DFT results

Formula; Space group; System; Theory; Remark; Result
WMoO6; P4/n; H substituting for O (next to 1 Mo), 1 in 24; PBE; -; mean shortest interatomic distance from the doping site 1.769 Å
GeSiC; C2/m; Ga substituting for Si, 25% Ga; PBE; doubtful; "mean shortest interatomic distance from the doping site 2.050 Å; relative change in mean atomic volume 0.809 %"
HInO2; Pmn21; P substituting for O (4-fold site), 1 in 16; PBE; doubtful; mean shortest interatomic distance from the doping site 1.953 Å
monoclinic PS3Zn; C2/m, no. 12; Cl replacing S (Cl_S) (site 1 of 2), on 1 of 18 sublattice sites; rev-vdW-DF2; doubtful: a label or description may not fit the structure that was computed; mean shortest interatomic distance from the doping site 2.493 Å
orthorhombic AlH4Li; Cmm2, no. 35; O replacing H (O_H) (1-fold site), doped with 12.5% oxygen and biaxially strained by +0.75% in the (110) plane; PBEsol; -; "mean shortest interatomic distance from the doping site 1.788 Å; relative change in mean atomic volume -5.919 %"
BiAuO3; Ama2; N substituting for O (1-fold site), 8.33% N; PBEsol; doubtful; mean shortest interatomic distance from the doping site 1.996 Å
orthorhombic La2O7Ti2; Cmc21, no. 36; As replacing O (As_O) (site 5 of 7), 7.14% As doping; PBEsol; -; "mean shortest interatomic distance from the doping site 2.532 Å; relative change in mean atomic volume 13.25 %"
cubic Cs2F6Pt; Fm-3m, no. 225; O replacing F (O_F), 16.7% O doping; PBEsol; -; "mean shortest interatomic distance from the doping site 1.860 Å; relative change in mean atomic volume -0.454 %"